Computed values

Q: What does r2SCAN give for NaBiTi2O6 [C2/c]?
A: The θ_D from the mean sound velocity is 287.5 K.

Task: estimate the PBEsol+D3(BJ) result for C42F28 [No. 2].
Answer: computed lowest direct band-gap energy E_dir 1.374 eV